{"formula": "VNi", "sg": "P4/nmm", "xc": "DFT-HSE06", "electronic density of states near the Fermi level (within about 0.4 eV) [states/eV per atom]": 0.552}
{"formula": "trigonal Mg₆La₂Si₃", "sg": "No. 157", "case": "neutral magnesium vacancy (7-fold site), cell size N_atoms = 66", "xc": "DFT-PBEsol", "remark": "doubtful", "electronic density of states near the Fermi level (within about 0.4 eV) [states/eV per atom]": 0.325}
{"formula": "hexagonal Zr₂BTe", "sg": "No. 194", "xc": "DFT-PBEsol", "electronic density of states near the Fermi level (within about 0.4 eV) [states/eV per atom]": 0.449}
{"formula": "monoclinic ScHf₂ZrN₄", "sg": "No. 10", "xc": "DFT-HSE06", "electronic density of states near the Fermi level (within about 0.4 eV) [states/eV per atom]": 0.241}
{"formula": "cubic ScZrIrAg", "sg": "No. 216", "case": "neutral scandium on the silver site, cell size N_atoms = 32", "xc": "optB88-vdW", "electronic density of states near the Fermi level (within about 0.4 eV) [states/eV per atom]": 0.883}
{"formula": "hexagonal Ta₂NbV₃N₆", "sg": "No. 174", "case": "neutral nitrogen vacancy, cell size N_atoms = 36", "xc": "r²SCAN+SOC", "electronic density of states near the Fermi level (within about 0.4 eV) [states/eV per atom]": 0.324}
{"formula": "monoclinic Ta₂W₂SSe₇", "sg": "No. 6", "case": "neutral copper in an interstitial position, cell size N_atoms = 24", "xc": "BEEF-vdW", "electronic density of states near the Fermi level (within about 0.4 eV) [states/eV per atom]": 0.406}
{"formula": "magnetite (triiron tetraoxide)", "sg": "No. 227", "xc": "DFT-PBEsol", "electronic density of states near the Fermi level (within about 0.4 eV) [states/eV per atom]": 0.861, "spin polarization near the Fermi level [%]": -94.01, "largest single-site spin moment (m_max) [μ_B]": 3.148, "experimental value": "ordered moment 3.82 μB (single crystal, for Fe, 298 K, A (tetrahedral) site, 1.2% Ti, room temperature uncertain)"}
{"formula": "monoclinic ScHf₃Al₈", "sg": "No. 8", "case": "thallium atom occupying an aluminum lattice site (site 2 of 4), 1 of 24 replaced", "xc": "r²SCAN+SOC", "electronic density of states near the Fermi level (within about 0.4 eV) [states/eV per atom]": 0.336}
{"formula": "HfTiZn2", "sg": "Fm-3m", "xc": "WC", "electronic density of states near the Fermi level (within about 0.4 eV) [states/eV per atom]": 0.612}
{"formula": "hexagonal Zn₄Al₃", "sg": "No. 176", "case": "neutral zinc vacancy (next to 3 Al and 9 Zn), cell size N_atoms = 28", "xc": "DFT-r2SCAN", "electronic density of states near the Fermi level (within about 0.4 eV) [states/eV per atom]": 0.336}
{"formula": "rhombohedral Ta₃Mo₂", "sg": "No. 166", "xc": "BEEF-vdW", "electronic density of states near the Fermi level (within about 0.4 eV) [states/eV per atom]": 0.773}
{"formula": "orthorhombic Zn₂VO₄", "sg": "No. 74", "xc": "DFT-PBEsol", "electronic density of states near the Fermi level (within about 0.4 eV) [states/eV per atom]": 0.402, "spin polarization near the Fermi level [%]": 84.10, "largest single-site spin moment (m_max) [μ_B]": 0.811}
{"formula": "tetragonal Ti₃O₄", "sg": "No. 139", "case": "nitrogen atom occupying an oxygen lattice site (4-fold site), 1 of 20 replaced", "xc": "r²SCAN+D3(BJ)-ATM", "electronic density of states near the Fermi level (within about 0.4 eV) [states/eV per atom]": 0.326}
{"formula": "hexagonal Mn₃Co", "sg": "No. 194", "case": "nickel atom occupying a manganese lattice site, 1 of 18 replaced", "xc": "DFT-r2SCAN", "electronic density of states near the Fermi level (within about 0.4 eV) [states/eV per atom]": 1.039}
{"formula": "trigonal Hf₂CoCu₃Al₂", "sg": "No. 156", "case": "neutral hafnium vacancy (8-fold site), cell size N_atoms = 32", "xc": "DFT-HSE06", "electronic density of states near the Fermi level (within about 0.4 eV) [states/eV per atom]": 0.393}
{"formula": "CaPtPdGa2", "sg": "P4/nmm", "case": "neutral Ga vacancy (5-fold site), 30-atom cell", "xc": "DFT-r2SCAN", "electronic density of states near the Fermi level (within about 0.4 eV) [states/eV per atom]": 0.409}
{"formula": "monoclinic Ba₆O₅F", "sg": "No. 12", "xc": "optB88-vdW", "electronic density of states near the Fermi level (within about 0.4 eV) [states/eV per atom]": 0.177}
{"formula": "Ba2Rh3PdSb4", "sg": "P-4m2", "case": "neutral Sb vacancy (site 3 of 3), 30-atom cell", "xc": "DFT-r2SCAN", "electronic density of states near the Fermi level (within about 0.4 eV) [states/eV per atom]": 0.541}
{"formula": "trigonal Co₂AgCu₃", "sg": "No. 156", "case": "nickel atom occupying a copper lattice site (next to 3 Ag and 9 Cu), 16.7% Ni-doped", "xc": "rev-vdW-DF2", "electronic density of states near the Fermi level (within about 0.4 eV) [states/eV per atom]": 0.714, "spin polarization near the Fermi level [%]": -40.11, "total spin moment ms of the cell [μ_B]": 6.476, "largest single-site spin moment (m_max) [μ_B]": 1.637}
{"formula": "orthorhombic HfWTi₂O₈", "sg": "No. 65", "case": "neutral oxygen vacancy (next to 2 Ti and 1 W), cell size N_atoms = 24", "xc": "DFT-PBEsol", "electronic density of states near the Fermi level (within about 0.4 eV) [states/eV per atom]": 0.444}
{"formula": "Hf3Pd4Si4", "sg": "Immm", "case": "Ge substituting for Si (next to 6 Hf, 2 Pd and 1 Si), 25% Ge", "xc": "DFT-r2SCAN", "electronic density of states near the Fermi level (within about 0.4 eV) [states/eV per atom]": 0.291}
{"formula": "orthorhombic NiBiTe", "sg": "No. 31", "xc": "r²SCAN-L", "electronic density of states near the Fermi level (within about 0.4 eV) [states/eV per atom]": 0.537}
{"formula": "orthorhombic YCu₃Ga₂", "sg": "No. 65", "xc": "DFT-PBEsol", "electronic density of states near the Fermi level (within about 0.4 eV) [states/eV per atom]": 0.370}